With the study of doping limits (r²SCAN, against HSE06's band edges), we obtain for In2SiO5 (space group C2/c, no. 15) a p-type pinning energy relative to the VBM of 1.18 eV and an n-type Fermi-level limit below E_C of -1.26 eV. Calculations on Sn2GeO6 (space group Pbcn) with the study of doping limits (r²SCAN, against HSE06's band edges) yield a p-type pinning energy relative to the VBM of 1.40 eV and an n-type Fermi-level limit below E_C of -1.93 eV. Calculations on BiAl2Te4 (space group P4/nnc) with the study of doping limits (r²SCAN+rVV10, against HSE06's band edges) yield a p-type pinning energy relative to the VBM of 0.26 eV and an n-type Fermi-level limit below E_C of 0.33 eV. Calculations on SrPdO3 (space group Pnma, no. 62) with the study of doping limits (r²SCAN, against HSE06's band edges) yield a p-type pinning energy relative to the VBM of 0.66 eV and an n-type Fermi-level limit below E_C of -0.75 eV. With the study of doping limits (r²SCAN, against HSE06's band edges), we obtain for MgZn2O3 (space group Immm) a p-type pinning energy relative to the VBM of 0.52 eV and an n-type Fermi-level limit below E_C of 0.18 eV. Calculations on KSrCaNF2 (space group P3m1, no. 156) with the study of doping limits (r²SCAN, against HSE06's band edges) yield a p-type pinning energy relative to the VBM of 0.89 eV, an n-type Fermi-level limit below E_C of 0.94 eV and a lower of the n-type and p-type doping limits of 0.89 eV. Calculations on Sr2ZnO2Se (space group R3m, no. 160) with the study of doping limits (r²SCAN, against HSE06's band edges) yield a p-type pinning energy relative to the VBM of 0.42 eV. Calculations on CsY2AsTe2 (space group P-3m1, no. 164) with the study of doping limits (r²SCAN+rVV10, against HSE06's band edges) yield a p-type pinning energy relative to the VBM of -0.10 eV and an n-type Fermi-level limit below E_C of -1.08 eV. Calculations on Li6TaSb17O48 (space group P1) with the study of doping limits (r²SCAN, against HSE06's band edges) yield a p-type pinning energy relative to the VBM of 1.68 eV. Calculations on ordoñezite (ZnSb2O6) with the study of doping limits (r²SCAN, against HSE06's band edges) yield a p-type pinning energy relative to the VBM of 1.56 eV and an n-type Fermi-level limit below E_C of -1.44 eV. With the study of doping limits (r²SCAN, against HSE06's band edges), we obtain for KBa3ZnTa3N8 (space group P21/c, no. 14) a p-type pinning energy relative to the VBM of 1.62 eV, an n-type Fermi-level limit below E_C of 1.59 eV and a lower of the n-type and p-type doping limits of 1.59 eV. Calculations on CdSc2Te4 (space group Fd-3m) with the study of doping limits (r²SCAN+rVV10, against HSE06's band edges) yield a p-type pinning energy relative to the VBM of -0.40 eV and an n-type Fermi-level limit below E_C of -0.64 eV. With the study of doping limits (r²SCAN, against HSE06's band edges), we obtain for GaSi6P (space group R3m) a p-type pinning energy relative to the VBM of 0.18 eV and an n-type Fermi-level limit below E_C of -0.21 eV. With the study of doping limits (r²SCAN, against HSE06's band edges), we obtain for 2H-ZnS a p-type pinning energy relative to the VBM of -0.44 eV and an n-type Fermi-level limit below E_C of 0.20 eV. Calculations on HgMoO4 (space group C2/c) with the study of doping limits (r²SCAN, against HSE06's band edges) yield a p-type pinning energy relative to the VBM of 0.95 eV and an n-type Fermi-level limit below E_C of 0.64 eV. Calculations on CaMgS2 (space group R-3m) with the study of doping limits (r²SCAN+rVV10, against HSE06's band edges) yield a p-type pinning energy relative to the VBM of -0.24 eV and an n-type Fermi-level limit below E_C of 0.15 eV.